Simulation summary

Within r2SCAN+rVV10, Tl2Ac2SnTe5 in Cm is found to have a calculated E_g of 1.59 eV. Within HSE06 hybrid DFT, LiRhF₄ in Cmmm is found to have a calculated E_g of 3.57 eV. Within DFT (PBEsol), Ti₂Nb₂Tc in C2/m is found to have a calculated E_g of 0.00 eV. Within HSE06 hybrid DFT, Na₃Sc₇S₁₂ in C2/m is found to have a calculated E_g of 2.33 eV. Within HSE06 hybrid DFT, Pb₃Bi₂Te₆ in R3̄m is found to have a calculated E_g of 0.99 eV. LuCuSeS in P3m1 was studied in HSE06 hybrid DFT, where its calculated E_g equals 2.13 eV. Within HSE06 hybrid DFT, KVMoO₆ in Cm is found to have a calculated E_g of 4.20 eV. KAg₂SbS₄ in I4̄2m was studied in DD-r2SCANH with spin-orbit coupling, where its calculated E_g equals 1.80 eV.